First-principles data

crystal & symmetry & case & functional & remark & result \\
\hline
ZrS2I2 & - & Cl substituting for I in a sheet, 1 in 12 & PET-OMat-S (machine-learned potential) & - & substitution energy -1.08 eV \\
A15 V3Au & Pm-3n & Ti substituting for Au, 1 in 8 & MS-PBEl & doubtful: it includes the strain energy of another functional's geometry & substitution energy 0.24 eV \\
tetragonal Ti2Ta2NbRu5 (110) & P4/mmm, #123 & 8.6 Å slab & hybrid DFT (HSE06) & - & density of states within about 0.2 eV of the Fermi level 0.462 states/eV per atom \\
monoclinic ZrSnS2Se2 & C2/m, #12 & Cl_Se (next to 1 Sn and 2 Zr), substituted fraction x = 1/8 & DFT (LDA) & doubtful: it includes the strain energy of another functional's geometry & substitution energy -1.80 eV \\
hexagonal NbSe2 (niobium diselenide) & P63/mmc, #194 & Sn_Nb (site 2 of 2), substituted fraction x = 1/12 & r2SCAN+rVV10 & - & density of states within about 0.4 eV of the Fermi level 0.563 states/eV per atom \\
tetragonal Y4ScSe4 & I4/m, #87 & - & DFT (r2SCAN) & - & lattice constant a 8.830 Å; lattice constant c 5.715 Å \\
tetragonal MoPt4 & I4/mmm, #139 & - & PET-OMAD-S (machine-learned potential) & - & energy of formation -0.21 eV per atom \\
ZrNCl & - & C substituting for N in a sheet, 1 in 8 & HSEsol & doubtful & work function 7.11 eV \\
hexagonal Ti4InBiN2 & P-6m2, #187 & - & DFT (r2SCAN) & - & lattice constant a 3.211 Å; lattice constant c 13.43 Å \\
monoclinic La2Fe2Al2C (010) & C2/m, #12 & 6.3 Å slab & DFT (r2SCAN) & - & surface energy 1.70 J/m² \\
A15 Nb3Pt & - & Lu_Pt, substituted fraction x = 1/8 & DFT (r2SCAN) & - & substitution energy 2.94 eV \\
monoclinic SrZnInGa2 & C2, #5 & - & DFT (PBEsol) & - & density of states within about 0.4 eV of the Fermi level 0.304 states/eV per atom \\